gaseous YCl3(NMe3), name: trichloro(trimethylamine)yttrium / ωB97X-D3(BJ) / Y–Cl distance (center to ligand) 2.467 angstrom / d(Y–N) 2.379 angstrom / smallest Cl–Y–Cl bond angle 118 deg / largest chlorine–yttrium–chlorine bond angle 119 deg / θ_Cl-Y-N 97 deg